Calculated properties

When a C atom (bonded to 2 F and C, and to O of the surface) of intact adsorbed hexafluorobutadiene on surface-hydroxylated m-ZrO2(-111) (4.5 OH_br/nm²) (areal coverage of 0.75 per square nanometer) is calculated with r²SCAN ΔSCF on r²SCAN+rVV10 geometries (remark: not checked against measurements), the C 1s core-level shift with respect to C bound to 2 F and another C in gaseous C4F6 is -0.55 eV, the ΔBE_initial-state(C 1s) vs. C bonded to 2 F and C in C4F6(g) is 0.47 eV and the C 1s final-state shift vs. C with 2 F and one C as nearest neighbors in C4F6 vapor is -1.02 eV.